{"compound": "InAlSi2", "space_group": "P4/mmm", "method": "r2SCAN", "remark": "without LO-TO splitting", "ω_max(Γ) [1/cm]": 338}
{"compound": "orthorhombic AlNbO4 (aluminium niobate)", "space_group": "Pnc2, No. 30", "method": "AK13", "remark": "doubtful", "effective mass of electrons [m₀]": 3.60}